First-principles data

compound; symmetry; case; theory; remark; result
entrance-channel complex of the gas-phase HfI4 + Ga(CH3)3 → Hf(CH3)I3 + Ga(CH3)2I exchange reaction; -; singlet state; r²SCAN-D4//ωB97X-D3(BJ); not checked against measurements; ΔH_298 with respect to the isolated reactants -30.5 kJ/mol
initially bare Cu(111), then modified (added O: 9.1 per nm²); -; recoil ejection of O from the surface, kick along the outward normal to the O atom, which has 3 O-Cu bonds to the surface and is outermost, 0.66 nm² cell at 0 K, one trajectory after a recoil of 6.88 eV; r²SCAN molecular dynamics; -; "largest force drawing O back toward the surface 5.08 eV/Å; outward normal displacement of O at peak force 0.89 angstrom; zenith angle of the direction of travel as the ejected O clears the surface 9 °; lateral translational energy of O upon detachment from the surface 0.01 eV; lattice kinetic energy as the departing O atom clears the slab 0.37 eV; largest substrate-atom displacement u_max at the instant the emitted O gets clear 0.32 angstrom"
single As vacancy near where HfO2 meets the Ga-terminated (001) face of GaAs; -; distance into GaAs from interface 1 of 7.6 Å, interface 1 being the upper (001) face of GaAs with cation termination, against HfO2, neighbours 4 Ga; TASK; "one site in one model; a metastable level in HSE06; the defect moves or rebonds away from this site; includes a wider rearrangement of the stack; the same calculation in HSE06 missed its lab check"; defect transition level (-2/-3) above EV of GaAs 0.74 eV
amorphous multicomponent oxide with In, Ga and Zn cations in a mole ratio of 1:2:1; -; "In atom (bonded to 4 O and 1 H; to 5 O without the defect; 2.00 Å from the defect) at an O vacancy holding one H (charge -1; as H on metal; the missing O was bonded to 1 In, 1 Ga and 1 Zn; nearest metals Ga at 1.6 Å, Zn at 1.7 Å, In at 2.5 Å, Zn at 3.2 Å and Ga at 3.2 Å)"; r²SCAN; "such values missed their lab check, which had only other elements; a learned potential made the glass; metals trap two of the electrons, and in HSE06 such forms are almost never as stable as charge +1; the sign means little, as η is near 1"; "¹¹⁵In NMR quadrupolar coupling parameter C_Q -189 MHz; asymmetry ηQ of the quadrupole coupling tensor 0.90"
alpha-Al2O3(0001) bearing 5.1 terminal F/nm² and 5.1 bridging F/nm² after fluorination; -; etch step *AlF2 + *O + HF(g) + HF(g) → *AlF2-F + *O-H + HF(g) (HF splitting its H-F bond over AlF2 and O, with a second HF as the proton's relay), cell area 1.37 nm²; RPBE//r²SCAN+rVV10; not checked against measurements; "E(slab with both reactants co-adsorbed) − E(slab) − ΣE(isolated molecules) -0.69 eV; energy of reaction for the most favourable site examined, with reactants and products at infinite separation -0.28 eV"
NH2- and H-passivated Si(100)-2×1 (one of each per dimer, NH2 lining one side of the row and H the other); -; "surface N atom (bonded to 2 H and Si, and to Cl of the adsorbate; donating an H bond to N; level with the adsorbate-free surface's top heavy atom) beside intact adsorbed ClF3, surface coverage 0.85 nm⁻²"; r²SCAN+rVV10; at best metastable, as a reacted form is lower; "shortest N–H bond length 1.02 angstrom; longest N–H bond length 1.03 angstrom; N-Si bond distance 1.83 angstrom; N–Cl bond length to the adsorbate 2.05 angstrom; H···N distance of the donated hydrogen bond 2.10 angstrom"
gas-phase oxidative addition of N2H4 to Rh(Me-amd)(CO)2, giving Rh(Me-amd)(NH2)2(CO)2; -; Me-amd: N,N'-dimethylacetamidinate; PW6B95-D3(BJ)//ωB97X-D3(BJ); the same calculation in ωB97M-V missed its lab check on transition metals' reaction enthalpies; heat of reaction ΔH at 298 K 23.2 kJ/mol
a-Si:H supercell of composition H12Si108 (hydrogen atomic fraction 10%); -; reaction Si-Si + HCl → Si-Cl + H-Si of one molecule with one Si-Si bond, at one 2.33 Å bond picked for a low transition state, with the attacked Si bonded to 4 Si, and the leaving Si to 4 Si at angles of 89°, 111° and 134° to the bond, with the molecule beside it, before it reacts; r²SCAN+rVV10; a learned potential made the glass; "attacked silicon to leaving silicon distance 2.33 angstrom; distance between the attacked Si and the Cl of the molecule 3.48 angstrom; r(Cl_mol···H_transferred) 1.30 angstrom; d(Si_leaving–H_transferred) 2.72 angstrom"
a-InGaZnO4 obtained at a quenching rate of 3 K ps⁻¹; -; "O atom (bonded to 1 In, 1 Ga and 1 Zn; 3.14 Å from the defect) at an O vacancy (charge +2; the missing O was bonded to 3 Ga; nearest metals Ga at 1.6 Å, Ga at 2.1 Å, Ga at 2.7 Å, Ga at 2.7 Å and In at 3.2 Å)"; r²SCAN; "not checked against measurements; a learned potential made the glass; includes a lasting rearrangement of the glass; without the cell's charged background, about 0.2 eV higher per unit of positive charge; with the core hole its sign may differ"; "O 1s binding energy shift in the initial-state approximation, relative to the O mean in the pristine film 0.01 eV; initial-state oxygen 1s core-electron binding energy minus that of the same atom without the defect -0.17 eV"
polar orthorhombic HfO2; Pca21; Ta_{Hf}-Al_{Hf} complex, charge +1, spin 1/2, about C1 symmetry, nucleus: Hf with 7 O at 2.01 to 2.33 Å, 2.33 Å from the atom with the most spin; DD-PBE0 on HSE06 geometries; "the electron may be partly the host's own; the isotropic part lacks core polarization"; "isotropic hyperfine coupling constant of ¹⁷⁷Hf -8.02 MHz; ¹⁷⁷Hf dipolar HFC A_dip (A∥ = A_iso + 2A_dip) -0.18 MHz"
zinc-blende GaP; -; V_{P} defect, μ_tot(q = 0) = 1 μB, μ_tot(q = -1) = 0 μB; r²SCAN; "one charge is never the lowest (negative U); this method missed its lab check"; "acceptor ionization energy (0/-) 0.80 eV; acceptor level (0/-) below Ec 1.05 eV"
the reaction SiH3Cl* → SiH2Cl* + H* on Si-terminated tetragonal WSi2(112) precovered with 6.4 Br per nm²; -; 1.24 nm² cell; harmonic transition-state theory on optB88-vdW//rev-vdW-DF2; "the same calculation in rev-vdW-DF2 missed its lab check on clean surfaces' barriers; the surface itself rearranges; the layer has a lower arrangement that the search missed; the layer rearranges into a higher form than its reference, and a lower one may exist"; "200 °C forward rate constant, log10(k/s⁻¹) -1.5; 300 °C forward rate constant, log10(k/s⁻¹) 0.8; 400 °C forward rate constant, log10(k/s⁻¹) 2.5"
ZnO; P63mc; Hg_Zn at a c-type screw threading dislocation, pure screw, b = [0001] along its own line, minimum-energy core found, single defect in a cell 10.4 Å long along the line; r²SCAN; this method missed its lab check in Si; "dislocation binding energy for a Fermi level 0.1 eV above the valence band maximum, positive if attractive 1.27 eV; dislocation binding energy for a Fermi level 1.17 eV above the valence band maximum, positive if attractive 1.27 eV"
interstitial H in amorphous In-Ge oxide (In:Ge = 5:1); -; 155-atom sample no. 6, Fermi level at the conduction band minimum, against ½H2; r²SCAN; "a learned potential made the glass; not checked against measurements; includes a lasting rearrangement of the glass"; defect formation energy at the lowest-energy site (q = -1, OH beside two trapped electrons) 0.82 eV
anatase TiO2; I41/amd; Bi on Ti's site, charge 0, spin 1/2, about D2d symmetry, nucleus: O with 3 Ti at 1.88 to 2.04 Å, 4.35 Å from the atom with the most spin, mean of 4 alike; HSE06; this charge is never the stable one; "¹⁷O A-tensor eigenvalue of smallest magnitude -2.92 MHz; intermediate-magnitude principal value of the ¹⁷O hyperfine tensor -2.97 MHz; principal component of A(¹⁷O) with the largest absolute value -9.82 MHz; core-polarization contribution to the ¹⁷O isotropic hyperfine coupling constant 1.72 MHz"
amorphous multicomponent oxide with In, Ga and Zn cations in a mole ratio of 1:4:1; -; "H atom (neighbours Zn at 1.83 Å (which has 3 O), In at 2.00 Å (5 O), Zn at 2.21 Å (4 O); nearest O at 2.62 and 2.67 Å) at an O vacancy holding one H (charge -1; as H on metal; the missing O was bonded to 1 In, 1 Ga and 2 Zn; nearest metals Zn at 1.9 Å, Zn at 2.0 Å, Ga at 2.2 Å, In at 2.2 Å and Ga at 3.4 Å)"; HSE06 on r²SCAN geometries; "such values missed their lab check, which had only other elements; a learned potential made the glass; metals trap two of the electrons, and in HSE06 such forms are almost never as stable as charge +1; includes a lasting rearrangement of the glass"; "C_Q (e²qQ/h) of ²H 0.038 MHz; asymmetry ηQ of the quadrupole coupling tensor 0.43"
adsorbate-free Al(111) surface; -; ordered monolayer of the sulfonic acid C4H10O3S (R-SO3H → RSO3* + ½ H2, R = butyl), surface density 3.63 molecules per nm², 1 in each cell; rev-vdW-DF2; "this kind of calculation missed its lab check; such tilts were far too large"; cant angle of the chains from the surface normal 38 °
H2O adsorbed on Ir(211) precovered with 9.1 O per nm²; -; 1.09 nm² cell; optB88-vdW//rev-vdW-DF2; "the same calculation in rev-vdW-DF2 missed its lab check on clean surfaces; the layer has a lower arrangement that the search missed; the search may have missed a lower arrangement of the layer"; "adsorption energy E_ads (negative = bound) -1.02 eV; coverage-induced change in adsorption energy from the clean surface (positive if weaker) -0.31 eV"
the gas-phase ligand exchange ReF6 + SiH2I2 → ReF5I + SiH2FI; -; -; PW6B95-D3(BJ)//ωB97X-D3(BJ); "not checked against measurements; strong spin-orbit coupling is left out"; heat of reaction ΔH at 298 K -49.9 kJ/mol
α-cristobalite SiO2(101) surface with 4.9 single silanol groups per nm²; -; "O atom (in C7H17HfN2O2; bonded to C and Hf; one of 2 alike) of the adsorbed product of the step O-Hf(NEtMe)3* + HCOOH → O-Hf(NEtMe)2(O2CH)* + HNEtMe (earlier: Hf(NEtMe)4 binds at O-H and loses NEtMe as HNEtMe), surface coverage 0.61 nm⁻²"; r²SCAN ΔSCF on r²SCAN+rVV10 geometries; "its lab check passed, but had no case like this; the product may have lower forms"; O 1s initial-state shift vs. the substrate line 0.68 eV
a single Ga adatom on Ag(111); -; -; r²SCAN+rVV10; -; "nearest-neighbor Ag distance at the lowest-energy site 2.65 angstrom; adatom height at the lowest-energy site, relative to the outermost atom of the clean surface 2.03 angstrom; Bader partial charge at the energetically preferred site 0.33 e; size of the adatom's Hirshfeld spin moment at its lowest-energy binding site 0.00 μB; ΔE(hcp − fcc) 0.021 eV"
antipolar orthorhombic (Pbca) HfO2 doped with 3.12 cat.% Sr, charge-compensated by oxygen vacancies on 1.56% of the O sites; -; film constrained in plane to the (001) net of the polar phase, biaxially strained by +2%, own lowest-energy orientation, alloy modeled by one Hf31SrO63 SQS; HSE06 on r²SCAN+rVV10 geometries; not checked against measurements; energy relative to the polar o-phase (Pca2_1) film -21.2 meV per formula unit
association equilibrium [Ru(C6H4O2)2(H2O)2]⁻ + C6H4O2²⁻ ⇌ [Ru(C6H4O2)3]³⁻ + 2 H2O in water; -; ligand, in any protonation state: catecholate; LC-ωPBE-D3(BJ)/SMD//B3LYP-D4 with no outer waters; "the same calculation in ωB97M-V/SMD missed its lab check; the method's mean absolute error on like measurements is 10.4 log units"; common logarithm of the equilibrium binding constant at 25 °C 20.5
tetragonal BaTiO3(001) thin film (space group P4mm) with palladium (001) top and bottom electrodes shorted together; -; 17 cation planes, terminated by BaO, fcc Pd electrodes lattice-matched to the film by strain, abrupt single-domain supercell; PBEsol in Quantum ESPRESSO on r²SCAN+rVV10 geometries; not checked against measurements; out-of-plane electric field in the film (negative when opposite to the polarization) -0.7 MV/cm